| Compound | System | Theory | Remark | N 1s XPS binding energy referred to the vacuum level of the surface before adsorption and calibrated to a single measured peak [eV] | XPS chemical shift of N 1s from the substrate component [eV] | Initial-state contribution to the N 1s core-level shift relative to the substrate peak [eV] | N 1s final-state shift vs. the substrate line [eV] |
|---|---|---|---|---|---|---|---|
| (0001) face of beta-Si3N4 bearing 6.0 NH2 and 6.0 NH species per square nanometre | N atom (in Cl4H5HfN3Ta; bonded to H, Ta and Hf) of the adsorbed product of the step Hf-N-H* + TaCl5 → Hf-N-TaCl4* + HCl (earlier: HfCl4 binds at N-H and loses Cl as HCl, then NH3 replaces the grafted group's Cl with NH2, releasing HCl (three times)), 0.67 nm⁻² coverage | r2SCAN ΔSCF on r2SCAN+rVV10 geometries | its lab check passed, but had no case like this; the product may have lower forms | 399.94 | -0.48 | -0.14 | -0.34 |